| crystal | case | theory | remark | Hf 4f7/2 BE shift from the substrate signal [eV] | Hf 4f7/2 core-level shift excluding final-state screening, relative to the same line of the substrate [eV] | final-state (screening) contribution to the Hf 4f7/2 binding energy shift from the substrate line [eV] |
|---|---|---|---|---|---|---|
| HfO<sub>2</sub>(-111) (monoclinic, clean surface) | surface Hf atom (bonded to 6 O and H, and to C of the adsorbate; 1.5 Å below the adsorbate-free surface's top heavy atom) beside intact adsorbed HfCp(NMe2)3, 0.76 nm⁻² coverage | r2SCAN ΔSCF on r2SCAN+rVV10 geometries | its lab check passed, but had no case like this; less sure for a transition metal in a compound | 0.01 | 0.01 | 0.00 |